{"compound": "Mo1 Pd1", "space_group": "Pmma, orthorhombic", "method": "GGA-PBEsol", "average volume per atom [Å³/atom]": 14.7}
{"compound": "Cu3 Li1", "space_group": "Pm3̄m, cubic", "method": "SevenNet-l3i5 (machine-learned potential)", "average volume per atom [Å³/atom]": 11.9}